Calculated properties

| compound | space group | system | theory | conduction band minimum below the vacuum level [eV] |
|---|---|---|---|---|
| Al₄AsSb₃(0 1 0) surface | No. 8 | 8.6-Å-thick slab | DFT-LDA | 4.34 |
| BiCsF₆(112̄0) surface | No. 148 | 12.0-Å-thick slab | DFT (PBEsol) | 6.31 |
| rhombohedral WS₂ | - | ultrathin sheet, layer number N = 1 | HSE06 hybrid DFT | 3.64 |
| rock-salt YN | Fm-3m | (001) surface, 7.4 Å film | HSE06@PBE | 2.43 |